DFT results

| crystal | symmetry | method | surface energy σ [J m-2] |
|---|---|---|---|
| (011)-oriented SbPS4 surface | P-1 | r2SCAN+rVV10 | 0.12 |